Simulation summary

Within PBEsol, monoclinic tantalum niobium phosphide TaNbP2 (Pc, No. 7) is found to have an arithmetic mean of the Voigt and Reuss shear moduli of 123.1 GPa, an aggregate Young's modulus Y (VRH) of 309.3 GPa, a Poisson's ratio νH in the Hill approximation of 0.257, a longitudinal sound velocity vl (polycrystalline) of 6.465 km s⁻¹, a polycrystalline shear wave velocity of 3.700 km s⁻¹ and a θD from elastic constants of 490.8 K.
Within Stillinger-Weber (force field), Hg2Zn8S2Te3Se5 (C2) is found to have an arithmetic mean of the Voigt and Reuss shear moduli of 28.96 GPa, an aggregate Young's modulus Y (VRH) of 76.35 GPa, a frequency of the highest optical mode at Γ in the computed cell of 416.6 cm⁻¹, an energy relative to the composition-weighted average of HgZn4SSe4 and HgZn4STe4 in their I-4m2 forms of 10.02 meV/atom, a Poisson's ratio νH in the Hill approximation of 0.318 and a longitudinal sound velocity vl (polycrystalline) of 4.292 km s⁻¹.
tetragonal copper zinc bromide Cu2ZnBr4 (P-42m, No. 111) was studied in GFN1-xTB (tight binding), where its arithmetic mean of the Voigt and Reuss shear moduli equals 9.01 GPa, its aggregate Young's modulus Y (VRH) equals 23.93 GPa, its elastic stiffness constant C11 equals 29.53 GPa, its elastic stiffness constant C12 equals 18.40 GPa, its elastic stiffness constant C13 equals 19.99 GPa and its elastic stiffness constant C33 equals 33.83 GPa.
Within PET-OMat-S (machine-learned potential), Sc5AsTe5 (C2/m) is found to have an arithmetic mean of the Voigt and Reuss shear moduli of 34.81 GPa, an aggregate Young's modulus Y (VRH) of 85.84 GPa, a Poisson's ratio νH in the Hill approximation of 0.233, a longitudinal sound velocity vl (polycrystalline) of 4.325 km s⁻¹, a polycrystalline shear wave velocity of 2.552 km s⁻¹ and a θD from elastic constants of 282.4 K.
monoclinic ZrTiCoNiGe2 (Pm, No. 6) was studied in PET-OMat-S (machine-learned potential), where its arithmetic mean of the Voigt and Reuss shear moduli equals 74.87 GPa, its aggregate Young's modulus Y (VRH) equals 192.8 GPa, its frequency of the highest optical mode at Γ in the computed cell equals 291.1 cm⁻¹, its energy relative to the composition-weighted average of Zr2CoNiGe2 and Ti2CoNiGe2 in their Pmc21 forms equals 13.52 meV/atom, its Poisson's ratio νH in the Hill approximation equals 0.287 and its longitudinal sound velocity vl (polycrystalline) equals 5.790 km s⁻¹.
monoclinic Na3LiMn2Br4Cl4 (Pm, No. 6) was studied in MACE-MPA-0 (machine-learned potential), where its arithmetic mean of the Voigt and Reuss shear moduli equals 8.55 GPa, its aggregate Young's modulus Y (VRH) equals 22.09 GPa, its frequency of the highest optical mode at Γ in the computed cell equals 272.8 cm⁻¹, its energy relative to the composition-weighted average of Li2MnBr2Cl2 and Na2MnBr2Cl2 in their Pmm2 forms equals 2.687 meV/atom, its Poisson's ratio νH in the Hill approximation equals 0.292 and its longitudinal sound velocity vl (polycrystalline) equals 3.179 km s⁻¹.
Within r2SCAN, orthorhombic CaMg2CdTe3Se (Immm, No. 71) is found to have an arithmetic mean of the Voigt and Reuss shear moduli of 29.11 GPa, an aggregate Young's modulus Y (VRH) of 73.21 GPa, a Poisson's ratio νH in the Hill approximation of 0.258, a longitudinal sound velocity vl (polycrystalline) of 4.194 km s⁻¹, a polycrystalline shear wave velocity of 2.396 km s⁻¹ and a θD from elastic constants of 263.8 K.
Within PET-OMAD-S (machine-learned potential), monoclinic yttrium copper indium germanide Y6Cu6In2Ge (C2/m, No. 12) is found to have an arithmetic mean of the Voigt and Reuss shear moduli of 27.58 GPa, an aggregate Young's modulus Y (VRH) of 73.65 GPa, a frequency of the highest optical mode at Γ in the computed cell of 204.1 cm⁻¹, an energy relative to the composition-weighted average of Y2Cu2Ge and Y2Cu2In in their Cmmm forms of 9.745 meV/atom, a Poisson's ratio νH in the Hill approximation of 0.335 and a longitudinal sound velocity vl (polycrystalline) of 4.062 km s⁻¹.
Within SevenNet-0 (machine-learned potential), orthorhombic K2Ni4Te3Se (Amm2, No. 38) is found to have an arithmetic mean of the Voigt and Reuss shear moduli of 7.00 GPa, an aggregate Young's modulus Y (VRH) of 19.18 GPa, a frequency of the highest optical mode at Γ in the computed cell of 272.9 cm⁻¹, a Poisson's ratio νH in the Hill approximation of 0.371, a longitudinal sound velocity vl (polycrystalline) of 2.566 km s⁻¹ and a polycrystalline shear wave velocity of 1.162 km s⁻¹.
Within SevenNet-l3i5 (machine-learned potential), monoclinic rubidium manganese chromium sulfide RbMn3Cr2S8 (C2/m, No. 12) is found to have an arithmetic mean of the Voigt and Reuss shear moduli of 24.76 GPa, an aggregate Young's modulus Y (VRH) of 47.73 GPa, a frequency of the highest optical mode at Γ in the computed cell of 321.8 cm⁻¹, an energy relative to the composition-weighted average of RbCr5S8 and RbMn5S8 in their C2/m forms of 5.058 meV/atom, a Poisson's ratio νH in the Hill approximation of -0.036 and a longitudinal sound velocity vl (polycrystalline) of 3.501 km s⁻¹.
Within MACE-MPA-0+D3(BJ) (machine-learned potential), monoclinic potassium lanthanum zirconium oxide KLaZr2O6 (C2/m, No. 12) is found to have an arithmetic mean of the Voigt and Reuss shear moduli of 30.93 GPa, an aggregate Young's modulus Y (VRH) of 81.56 GPa, a Poisson's ratio νH in the Hill approximation of 0.319, a longitudinal sound velocity vl (polycrystalline) of 5.399 km s⁻¹, a polycrystalline shear wave velocity of 2.786 km s⁻¹ and a θD from elastic constants of 347.9 K.
monoclinic Ra2BiSb3O12 (C2, No. 5) was studied in PET-MAD-S 1.6 (machine-learned potential), where its arithmetic mean of the Voigt and Reuss shear moduli equals 41.88 GPa, its aggregate Young's modulus Y (VRH) equals 107.1 GPa, its frequency of the highest optical mode at Γ in the computed cell equals 639.7 cm⁻¹, its energy relative to the composition-weighted average of RaBi2O6 and RaSb2O6 in their P-31m forms equals -7.621 meV/atom, its Poisson's ratio νH in the Hill approximation equals 0.279 and its longitudinal sound velocity vl (polycrystalline) equals 4.510 km s⁻¹.
trigonal ZrW2Cr2MoN6 (P312, No. 149) was studied in MACE-MPA-0 (machine-learned potential), where its arithmetic mean of the Voigt and Reuss shear moduli equals 107.8 GPa, its aggregate Young's modulus Y (VRH) equals 289.1 GPa, its elastic stiffness constant C11 equals 426.4 GPa, its elastic stiffness constant C12 equals 198.8 GPa, its elastic stiffness constant C13 equals 217.3 GPa and its elastic stiffness constant C33 equals 665.1 GPa.
Within MACE-MPA-0 (machine-learned potential), orthorhombic tantalum platinum silicide TaPt2Si3 (Pmc21, No. 26) is found to have an arithmetic mean of the Voigt and Reuss shear moduli of 89.40 GPa, an aggregate Young's modulus Y (VRH) of 232.2 GPa, a Poisson's ratio νH in the Hill approximation of 0.299, a longitudinal sound velocity vl (polycrystalline) of 5.134 km s⁻¹, a polycrystalline shear wave velocity of 2.750 km s⁻¹ and a θD from elastic constants of 368.0 K.
Within PET-OMat-S (machine-learned potential), Cu6Ru6Nb3Ir (P3m1) is found to have an arithmetic mean of the Voigt and Reuss shear moduli of 75.18 GPa, an aggregate Young's modulus Y (VRH) of 199.8 GPa, a frequency of the highest optical mode at Γ in the computed cell of 251.5 cm⁻¹, an energy relative to the composition-weighted average of Cu3Ru3Ir2 and Cu3Ru3Nb2 in their P-3m1 forms of 19.54 meV/atom, a Poisson's ratio νH in the Hill approximation of 0.329 and a longitudinal sound velocity vl (polycrystalline) of 5.251 km s⁻¹.
Within PBEsol, tetragonal BaGaAl intermetallic (P4/nmm, No. 129) is found to have an arithmetic mean of the Voigt and Reuss shear moduli of 22.52 GPa, an aggregate Young's modulus Y (VRH) of 53.53 GPa, an elastic stiffness constant C11 of 77.43 GPa, an elastic stiffness constant C12 of 11.60 GPa, an elastic stiffness constant C13 of 18.14 GPa and an elastic stiffness constant C33 of 29.67 GPa.